## ThFeNi2Pt2 [Cmmm]
r²SCAN results
net moment: 0.62 μB per atom

## germanium ditelluride [I-42d]
r²SCAN+rVV10 results
density: 5.36 g/cm³
energy above competing phases: 25 meV/atom
cohesive energy: 3.04 eV/atom

## CsMoBr3 [C2/c]
r²SCAN+U results
volume: 36.1 Å³ per atom

## Mg15Ni2 [I4/mmm]
r²SCAN results
energy of formation: -0.02 eV per atom

## radium oxide [P63/mmc]
r²SCAN results
energy of formation: -2.52 eV per atom

## B2 cesium iodide
HSE06 results
net moment: 0.00 μB per atom

## RbMgBr3 [P4/mbm]
HSE06, on r²SCAN's cells results
HSE06 gap's slope with pressure: 182.5 meV per GPa
slope of the HSE06 band gap with the logarithm of the volume: -5.16 eV

## lithium zinc thiophosphate [P-421m]
HSE06 results
calculated least direct gap: 3.95 eV

## Na5Mn6Sb4As2 [Cmm2]
r²SCAN results
energy of formation: -0.50 eV per atom

## lithium phosphide [Fm-3m]
HSE06 results
calculated band gap: 2.15 eV

## nickel
GGA-PBE results
energy of formation: 0.00 eV per atom

## RbPtF3 [Pm-3m]
r²SCAN results
largest atomic moment: 1.06 μB
magnetisation: 0.00 T
lead of parallel spins over the best other order: -247 meV per magnetic atom